Calculated properties

When BaAl2HfO6 (space group R32) is calculated with r2SCAN, the hole effective mass (harmonic mean over directions) is 1.064 m_0. When BaSrNiAsO6 (space group F-43m) is calculated with PET-MAD-S 1.6 (machine-learned potential), the atomic volume is 12 Å3/atom. We ran SevenNet-l3i5+D3(BJ) (machine-learned potential) on Sc3Y2AlN6 (space group Cm) and found that its atomic volume is 12 Å3/atom. When SnGe (space group Imm2) ((001)-plane biaxial strain: -0.5%) is calculated with PBE, the density of states within about 0.2 eV of the Fermi energy is 0.054 states/eV per atom, the strain energy per atom is 0.457 meV/atom and the half-trace of the in-plane stress tensor (compression negative) is -0.406 GPa. We ran MACE-MPA-0 (machine-learned potential) on ZnGeN2 (space group P3m1) (in the unit cell of ZnSiN2) and found that its minimum optical phonon frequency ω_min at the Γ point (imaginary modes negative) is 109.6 cm⁻¹. We ran PBEsol on AuCr2GaO4 (space group C2/m) ((001)-plane biaxial strain: +1%) (remark: not the ground state) and found that its d_max from O to its first coordination shell is 2.150 angstrom and its strain along the (001) plane normal is -0.972 %. When WMo3 (space group P2/m) ((001)-plane biaxial strain: +1.5%) is calculated with PET-MAD-S 1.6 (machine-learned potential), the strain energy per atom is 7.965 meV/atom and the half-trace of the in-plane stress tensor (compression negative) is 5.272 GPa. We ran PBEsol on WZrC2 (space group P3m1) and found that its density of states within about 0.4 eV of the Fermi energy is 0.358 states/eV per atom.